{"compound": "orthorhombic CaCl₂", "space_group": "#58", "system": "Se(Cl), 1/16 substitution", "method": "HSE06@PBE", "calculated largest eigenvalue gap in the neighborhood of the Fermi level [eV]": 3.614, "calculated ε(lowest unoccupied) − ε(highest occupied) [eV]": 2.047, "total magnetization of the cell [μB]": 1, "maximum local spin moment [μB]": 0.366, "observed": "undoped CaCl2 (Pnnm): band gap 10.5 eV (single crystal, XPS and quantum yield)"}
{"compound": "SrCrO₄", "space_group": "#14", "method": "PBE+U", "calculated largest eigenvalue gap in the neighborhood of the Fermi level [eV]": 2.950, "calculated ε(lowest unoccupied) − ε(highest occupied) [eV]": 2.950, "observed": "band gap 2.44 eV"}